DFT results

clean (0001) facet of Ru, reaction Ru(dmbd)(CO)3 → C9H9O3Ru* + H* (by C-H scission; Ru(dmbd)(CO)3 = tricarbonyl(2,3-dimethylbutadiene)ruthenium) at a full inhibitor layer of acetic acid (bound by AcOH → C2H3O2* + ½ H2; 7.6 per nm²), surface cell area 1.57 nm², p = 10 Pa / transition-state theory on r2SCAN+rVV10 (remark: not checked against measurements; from a constrained structure, not a true saddle; the inhibitors move aside, over an unknown barrier; with estimated vibrations) / log10 of the prefactor of the reaction from the adsorbed state in s⁻¹ (250 °C): 11.7 / log10 of the rate constant of the reaction from the adsorbed state in s⁻¹ (250 °C): -37.3
cubic titanium nitride (space group Fm-3m), helium diffusing interstitially / DFT-r2SCAN (remark: not checked against measurements) / migration barrier for diffusion in three dimensions (without zero-point energy): 0.81 eV / migration barrier for diffusion in three dimensions (with zero-point energy): 0.78 eV
Ag adatom on a free-standing InSe monolayer containing a single top-layer Se vacancy / r2SCAN+rVV10 (remark: this method missed its lab check) / binding energy (at its deepest site, against the free atom, positive if bound): 2.10 eV / energy relative to the free atom (at the transition state for passing through): -0.77 eV / energy relative to bulk Ag (at its deepest site): 1.06 eV / energy relative to bulk Ag (at the transition state for passing through): 2.39 eV / energy relative to an adatom on the pristine sheet (at its deepest site): -1.23 eV / energy relative to an adatom on the pristine sheet (at the transition state for passing through): 0.09 eV
Al(C2H5)F surface species on an Al3Ta(110) slab with aluminum termination / rev-vdW-DF2 (remark: this method missed its lab check) / formation energy (against Al(s), CH4(g), HF(g) and H2(g)): -1.00 eV
InGaZnO4 (amorphous), random O atom, in the absence of defects / LAK with a full core hole on r2SCAN geometries (remark: such values missed their lab check; a learned potential made the glass) / onset of the O K-edge absorption (where the cross-section reaches 0.25 Mb, with 1 eV broadening, calibrated to ZnO's measured peak, mean over the 7 sites where it's bonded to 1 In, 1 Ga and 2 Zn): 532.21 eV / centroid of the O K-edge absorption (over 528 to 548 eV, with 1 eV broadening, calibrated to ZnO's measured peak, mean over 64 sites): 538.53 eV / centroid of the O K-edge absorption (over 528 to 548 eV, with 1 eV broadening, calibrated to ZnO's measured peak, lowest of 64 sites): 537.96 eV / centroid of the O K-edge absorption (over 528 to 548 eV, with 1 eV broadening, calibrated to ZnO's measured peak, highest of 64 sites): 539.25 eV / scatter (1σ) of the centroid of the O K-edge absorption (over 64 sites): 0.28 eV / centroid of the O K-edge absorption (over 528 to 548 eV, with 1 eV broadening, calibrated to ZnO's measured peak, mean over the 5 sites where it's bonded to 2 Ga and 1 Zn): 538.64 eV
noncentrosymmetric orthorhombic Pca2₁ polymorph of HfO2, (111) layer biaxially strained by 0% / r2SCAN+rVV10 / volume per cation site: 33.10 Å³ / mean polar displacement of the anions from their fluorite sites: 0.287 Å / mean in-plane stress (positive if tensile): 0.0 GPa
substitutional N at the O site in a-InGaZnO with In:Ga:Zn = 1:2:1, at an O site originally bonded to Ga at 1.84 Å, Zn at 1.88 Å, Ga at 1.88 Å, Fermi level at the conduction band minimum, against ½N2 and ½O2 / DFT-HSE06 (remark: a learned potential made the glass; not checked against measurements, and a related check on crystals missed; one site in one model; may include the glass's own relaxation) / formation energy (charge +1): 4.52 eV / formation energy (charge -1): 3.49 eV
a-InGaZnO (In:Ga:Zn = 2:1:1), In atom (bonded to 5 O at 2.10 to 2.21 Å), sample 4, generated by quenching, no defect introduced / HSE06 on r2SCAN geometries (remark: such values missed their lab check, which had only other elements; a learned potential made the glass) / quadrupole coupling C_Q of ¹¹⁵In: -207 MHz
anatase (titanium dioxide), cobalt diffusing interstitially, path: the lowest for long-range travel, charge +3 / DFT-r2SCAN (remark: not checked against measurements) / migration barrier: 0.90 eV
bare Mo(110), (1-ethyl-1,4-cyclohexadiene)(ethylbenzene)ruthenium adsorbed, 1.12 nm² cell / RPBE//r2SCAN+rVV10 (remark: not checked against measurements; crowded by its periodic images; the adsorbed molecule has a nearly broken bond) / molecular adsorption energy (negative if bound): -0.79 eV
gaseous Ga(allyl)Me2, name: (allyl)dimethylgallium / binary-encounter-Bethe (BEB) theory on Hartree-Fock orbitals with an ωB97M-V threshold (remark: not checked against measurements) / total electron-impact ionization cross section at 70 eV: 16.4 Å² / total electron-impact ionization cross section at 100 eV: 16.0 Å² / total electron-impact ionization cross section at 200 eV: 12.7 Å² / total electron-impact ionization cross section at 500 eV: 7.59 Å² / total electron-impact ionization cross section at 1000 eV: 4.68 Å²
bare W(110), reaction C4H12NSi* + H2O → C4H13NSi + OH* at a full inhibitor layer of bis(dimethylamino)dimethylsilane (bound by SiMe2(NMe2)2 → SiC4H12N* + C2H6N*; 1.3 per nm²), 1.48 nm² cell / optB88-vdW//r2SCAN+rVV10 (remark: r2SCAN+rVV10 missed its lab check on layers' densities and losses) / reaction energy (from the separated reactants to the separated products): 1.09 eV / reaction energy (from the separated reactants to the separated products, with the surface annealed): 0.95 eV
(101)-oriented alpha-cristobalite SiO2 with 4.9 Q3 Si-OH surface sites per nm², band of the bend of OH bonded to Si (mixed with the skeletal bend at CH bonded to two C and Hf; Si-O stretch of OH bonded to Si; the lower in wavenumber of 2 such; one mode per cell) at the reacting site after the step O-H* + Hf(MeCp)2Me(OMe) → O-Hf(MeCp)2(OMe)* + CH4, supercell cross-section 1.6 nm² / r2SCAN+rVV10 (remark: such values missed their lab check in r2SCAN+rVV10; the product may have lower forms) / harmonic wavenumber: 874 cm-1
F-terminated Si(111) with one F per top-layer Si atom, etch step (*Si)3Si• + CH3F(g) → (*Si)3SiF + CH3(g) (the dangling bond taking F from CH3F), 1.15 nm^2 surface supercell / r2SCAN+rVV10 (remark: this method missed its lab check on barriers; its electronic state is in doubt; semilocal DFT tends to lower or remove radicals' barriers) / activation barrier (from the adsorbed state): 0.53 eV / transition-state energy (relative to the separated reactants): 0.24 eV / reverse barrier (from the adsorbed products): 1.31 eV / overall barrier (largest rise from any state to a later one, desorption included): 0.53 eV
beta-Si3N4 (0001) with 6.0 OH and 6.0 NH groups per nm², acetic acid adsorbed, surface cell area 1.50 nm², p = 10 Pa / transition-state theory on HSE06-D3(BJ)//r2SCAN+rVV10 (remark: not checked against measurements; the slab has a lower form) / log10 of the equilibrium fractional coverage by the intact molecule, ignoring reactions (250 °C): -5.6
atomic N adsorbed on clean Ir(111), adsorbate density 0.98 nm^-2 / vdW-DF2 (remark: the same calculation in r2SCAN+rVV10 missed its lab check) / adsorption energy (negative if bound): -4.93 eV / adsorption energy (against half a free N2 molecule): 0.19 eV
single W atom on free-standing ML h-BN with an N-rich 5-7 tilt grain boundary (N-N bonds, misorientation 21.8°) / RPBE on r2SCAN+rVV10 geometries (remark: not checked against measurements; the highest hop lies on one face, not in the crossing; assumes that the spin changes freely) / barrier to pass through the sheet from its deepest site: 3.70 eV
electrochemical reduction of [Sb(OH)4(H2O)2]⁺(aq) by 2 e⁻ to give [Sb(OH)4]⁻(aq) with loss of 2 H2O / r2SCAN-D4/SMD//B3LYP-D4 with no outer waters and a literature proton hydration energy (remark: the same calculation in ωB97M-V/SMD missed its lab check; the method's mean absolute error on like measurements is 0.26 V) / standard reduction potential vs SHE: 0.36 V
SiH2N(C(CH3)(NCH(CH3)2))(CH(CH3)2)* on NiSi2(111) (Si termination) / RPBE//rev-vdW-DF2 (remark: the same calculation in rev-vdW-DF2 missed its lab check) / formation energy (against CH4(g), NH3(g), SiH4(g) and H2(g)): 8.65 eV
aqueous-phase Ge–O bond scission by HF + H3O⁺ in the GeO2 model cluster Ge(OH)F2-OGe(OH)3, extra explicit H2O: 3, etchant: 1 mol/L, preassociated, mechanism: associative / LC-ωPBE-D3(BJ)/SMD//B3LYP-D4 (remark: this method missed its lab check; the change with temperature is unreliable) / log10 of the Eyring rate per bond in s⁻¹ (80 °C, 1 mol/L of preassociated etchant): 6.6
aqueous cleavage of the Si-O bond of Si(CH3)3-OSiH3 (a cluster model of a low-k organosilicate) by H2O2 (keeping its O-O bond), microsolvated by 3 extra waters, 1 mol/L etchant, associative route / LC-ωPBE-D3(BJ)/SMD//B3LYP-D4 (remark: this method missed its lab check) / Gibbs energy barrier at 25 °C (largest rise from the reactants or any minimum reached first): 140.3 kJ/mol / log10 of the Eyring rate per bond in s⁻¹ (25 °C, 1 mol/L of etchant): -11.8
Ti(CH3)Cp adsorbed on Si-terminated C49-TiSi2(021) (axes a < c < b) / RPBE//rev-vdW-DF2 (remark: the same calculation in rev-vdW-DF2 missed its lab check) / formation energy (against Ti(s), CH4(g) and H2(g)): 5.68 eV
the MnP-type NiSi(010) / 7 atomic planes of N-terminated rock-salt TaN(111) / MnP-type NiSi(010) junction, listed from the bottom up, matched at 3:10:3 surface cells, strained by up to 2.3%, each crystal's close-packed rows turned from the last one's by 7° then 7° / LAK + Landauer transport (remark: the same calculation in r2SCAN missed its lab check on sharp joins of pure metals; an idealized interface; a layer is distorted or partly rebuilt) / specific resistance: 8.81 fΩ m² / mean electron reflection probability: 82.8 % / Landauer conductance per area: 0.09396 ×10¹⁵ S/m²
O adatom on Co(0001) with 1 ML of fcc-site H, coverage 1.19 per nm², reacted: OH (with H from the surface, on Co) / r2SCAN+rVV10 (remark: not checked against measurements; other products may be lower) / reactive adsorption energy from the gas (negative if exothermic): -5.04 eV
interstitial H in amorphous In-Ga-Zn oxide (In:Ga:Zn = 1:1:2), mean over 8 sites with 1 In + 2 Zn around the hydroxyl's O / DFT-HSE06 (remark: a learned potential made the glass; not checked against measurements) / lowest single-hop barrier (charge +1, the proton moves to another O): 0.79 eV
decomposition of surface-bound Mo(CO)4 to surface-bound Mo(CO)3 and CO on silicon-terminated Mo5Si3(110) / harmonic transition-state theory on r2SCAN+rVV10//rev-vdW-DF2 (remark: the same calculation in rev-vdW-DF2 missed its lab check on barriers) / log10 of the forward rate constant in s⁻¹ (200 °C): 11.7 / log10 of the forward rate constant in s⁻¹ (300 °C): 11.9 / log10 of the forward rate constant in s⁻¹ (400 °C): 12.0 / log10 of the backward rate constant in s⁻¹ (300 °C, per site at unit coverages): 7.9
gaseous TaMe3, name: trimethyltantalum / B2GP-PLYP-D3(BJ)//ωB97X-D3(BJ) (remark: not checked against measurements; a ground state's spin is unsure; spin-contaminated) / vertical electron affinity: -0.06 eV / adiabatic electron affinity: 0.20 eV / anion vertical detachment energy: 0.45 eV
gas-phase ion-pair formation e⁻ + HfCpF2 → HfF2⁺ + Cp⁻ + e⁻ / CCSD(T)//ωB97X-D3(BJ) (remark: not checked against measurements) / thermochemical threshold energy at 0 K: 10.24 eV
wurtzite AlN with Y replacing Al at the 180° domain wall on (21-30), IDB* inversion boundary, one kink per 2½ unit cells, kink-migration step, biaxial strain of +4% ⊥ P, defect charge q = 0, one defect per 83 Å² of boundary / r2SCAN on r2SCAN+rVV10 geometries (remark: not checked against measurements) / barrier for the wall to step through the defect (easier direction): 0.503 eV / barrier for the wall to step through the defect (harder direction): 0.520 eV / highest overall climb for the wall to pass the defect (easier direction): 0.857 eV / highest overall climb for the wall to pass the defect (harder direction): 0.904 eV / barrier for the same area of wall without the defect: 0.678 eV
tetragonal Ni2CaP2 (space group I4/mmm) / RPBE + Boltzmann transport (remark: the same calculation in r2SCAN missed its lab check) / phonon-limited resistivity at 295 K (along a): 19.3 μΩ cm / phonon-limited resistivity at 295 K (along c): 9.97 μΩ cm / phonon-limited resistivity at 295 K (averaged over directions): 14.7 μΩ cm
S-site C in free-standing GaS single layer / DFT-HSE06 / most stable charge with Fermi level in mid gap: 0.00 e / highest stable charge: 1 e / lowest stable charge: -1 e
splitting of Al(C2H5)2* into Al(C2H5)* + C2H5* on the mixed aluminum/cobalt-terminated CoAl(110) surface / rev-vdW-DF2 / Al-C distance in the transition state (breaking bond): 2.40 Å / magnitude of the transition state's imaginary frequency (rigid slab): 40 cm-1 / net Bader charge on the adsorbate in the transition state: 0.59 e / zero-point correction to the forward barrier: -0.01 eV